An O vacancy defect in rhombohedral lanthanum aluminum oxide (lowest-energy structure taken separately for each charge) was studied in r²SCAN (remark: rough, as the host's stress is far from linear; not checked against measurements), where its pressure coefficient of ε(+1/0) − EV equals -3 meV/GPa and its d[EC − ε(+1/0)]/dP equals -2 meV/GPa.
A complex of an O self-interstitial and an O self-interstitial in alpha-quartz silicon dioxide [P3221, No. 154] (lowest-energy structure taken separately for each charge) was studied in HSEsol (remark: depends on the cell's size; not checked against measurements), where its pressure coefficient of ε(0/-1) − EV equals 1 meV/GPa and its d[EC − ε(0/-1)]/dP equals 103 meV/GPa.